Calculated properties

According to a collision-limit estimate on ωB97M(2)//PBE0-D3(BJ), the gas-phase reaction IrCp(CO)(CNMe) → IrCp(CO) + CNMe (CNMe: methyl isocyanide) (remark: not checked against measurements; a ground state's spin is unsure) has a log10 of an upper bound on the high-pressure rate constant in s⁻¹ (200 °C) of -14.7, a log10 of an upper bound on the high-pressure rate constant in s⁻¹ (300 °C) of -8.9 and a log10 of an upper bound on the high-pressure rate constant in s⁻¹ (400 °C) of -4.8. At the LAK on r2SCAN geometries level, an O atom (bonded to 1 In and 3 Zn; 3.22 Å from the defect) at an O vacancy holding one H (charge -1; as H on metal; the missing O was bonded to 2 In, 1 Ga and 1 Zn; nearest metals Zn at 1.6 Å, Ga at 2.2 Å, In at 2.4 Å, Ga at 3.1 Å and In at 3.3 Å) in glassy InGaZnO4 (remark: such values missed their lab check; a learned potential made the glass; metals trap two of the electrons, and in HSE06 such forms are almost never as stable as charge +1) shows a quadrupole coupling C_Q of ¹⁷O of 2.84 MHz. At the RPBE//rev-vdW-DF2 level, CH3O adsorbed on ethylbenzene-precovered Mo(110) (1.7 PhEt/nm²) (1.75 nm² cell, PhEt: ethylbenzene) (remark: the same calculation in rev-vdW-DF2 missed its lab check on clean surfaces; the search may have missed a lower arrangement of the layer) shows a formation energy (against CH4(g), H2O(g) and H2(g)) of 0.64 eV. At the rev-vdW-DF2//r2SCAN+rVV10 level, the reaction [C2H3O2]* + Ru(tmm)(CO)3 → [C2H3O2]Ru(tmm)(CO)2* + CO (Ru(tmm)(CO)3 = tricarbonyl(trimethylenemethane)ruthenium) at a full inhibitor layer of acetic acid (bound by AcOH + OH* → C2H3O2* + H2O; 5.6 per nm²), less one molecule per cell, on Cu2O(100) with 5.6×10¹⁴ cm⁻² bridging OH (copper native oxide model) (supercell area of 1.43 nm²) (remark: not checked against measurements; an unconfirmed saddle) shows a transition-state energy (relative to the separated reactants) of 1.53 eV and an activation barrier (from the adsorbed state) of 2.09 eV.